First-principles data

[r2SCAN + spin-orbit coupling + Boltzmann transport with a constant mean free path] LuZn3 (Pnma), r2SCAN structure, axes b < a < c (remark: not checked against measurements): transverse orbital magnetoresistance Δρ/ρ (averaged over three axes, with field times mean free path at 100 T nm) = 4.5 %, transverse orbital magnetoresistance Δρ/ρ (averaged over three axes, with field times mean free path at 1000 T nm) = 77 %, longitudinal orbital magnetoresistance Δρ/ρ (averaged over three axes, with field times mean free path at 100 T nm) = 0.82 %, longitudinal orbital magnetoresistance Δρ/ρ (averaged over three axes, with field times mean free path at 1000 T nm) = 11 %
[r2SCAN ΔSCF on r2SCAN+rVV10 geometries] β-Si3N4 (0001) facet functionalized with NH2 at 6.0/nm² and NH at 6.0/nm², O atom (bonded to C and Hf; accepting an H bond from N; one of 4 alike) of intact adsorbed Hf(OiPr)4, 0.67 nm⁻² coverage (remark: not checked against measurements): core-level O 1s binding-energy shift (relative to O bonded to C and Hf in gaseous Hf(OiPr)4) = -1.45 eV, initial-state part of the O 1s shift (relative to O bonded to C and Hf in gaseous Hf(OiPr)4) = -0.60 eV, final-state (screening) part of the O 1s shift (relative to O bonded to C and Hf in gaseous Hf(OiPr)4) = -0.85 eV